wurtzite gallium(III) nitride (P6₃mc), Mn–vacancy defect pair (Mn_Ga–v_N), charge +3, spin 2, about Cs symmetry, nucleus: Mn with 3 N at 1.88 to 1.91 Å, part of the defect and with the most spin; PBEsol on HSE06 geometries (remark: transition-metal guests' couplings missed their lab check; the orbital term is left out, and may be large); isotropic ⁵⁵Mn hyperfine coupling a: 91.9 MHz; axial ⁵⁵Mn hyperfine coupling b (A∥ = a + 2b): 18.5 MHz
zincblende Si₀.₅Ge₀.₅ (F4̄3m), Si-site Mn (Mn_Si), an ordered alloy, charge -1, spin 2, about Cs symmetry, nucleus: Mn with 4 Ge at 2.46 to 2.52 Å, part of the defect and with the most spin; r²SCAN on HSE06 geometries (remark: transition-metal guests' couplings missed their lab check; may be spin-contaminated; the orbital term is left out, and may be large); isotropic ⁵⁵Mn hyperfine coupling a: 8.86 MHz; axial ⁵⁵Mn hyperfine coupling b (A∥ = a + 2b): -9.26 MHz